CaMg3Si4O12 in C2, holes | r2SCAN + spin-orbit coupling | Seebeck coefficient (1e+18 cm⁻³ doping, 300 K): 755 μV K⁻¹ | Seebeck coefficient (1e+19 cm⁻³ doping, 300 K): 557 μV K⁻¹ | Seebeck coefficient (1e+20 cm⁻³ doping, 300 K): 359 μV K⁻¹ | Seebeck coefficient (1e+21 cm⁻³ doping, 300 K): 164 μV K⁻¹
K1 O2 Sb1 in C2/c, no. 15, CB electrons | r2SCAN + spin-orbit coupling | Seebeck coefficient (1e+18 cm⁻³ doping, 300 K): -441 μV K⁻¹ | Seebeck coefficient (1e+19 cm⁻³ doping, 300 K): -247 μV K⁻¹ | Seebeck coefficient (1e+20 cm⁻³ doping, 300 K): -87 μV K⁻¹